First-principles data

With r2SCAN with HSE06 band edges, we obtain for interstitial Ti in Li2Ti6O13 (C2/m) (remark: further charges may be stable) a unpaired electrons (charge +4) of 0.00, a unpaired electrons (charge +3) of 1, a unpaired electrons (charge +2) of 2 and a unpaired electrons (charge 0) of 0.00. With r2SCAN with HSE06 band edges, we obtain for the Ga_{i} defect in Ga3AlN4 (P-43m, no. 215) a unpaired electrons (charge +3) of 0.00, a unpaired electrons (charge +1) of 0.00, a unpaired electrons (charge 0) of 1 and a unpaired electrons (charge -1) of 0.00.